{"compound": "gamma-Ge3N4", "space_group": "Fd-3m, no. 227", "system": "Cl-on-N substitution, 6.25% Cl doping", "method": "mBJ", "theoretical occupied-unoccupied gap [eV]": 0.583}
{"compound": "Y4SiSeS2", "space_group": "P2/m, no. 10", "system": "Hf-on-Y substitution (next to 3 S, 1 Se and 2 Si), site fraction 1/16", "method": "BEEF-vdW", "remark": "doubtful: it includes the strain energy of another functional's geometry", "substitution energy E_sub [eV]": 1.59}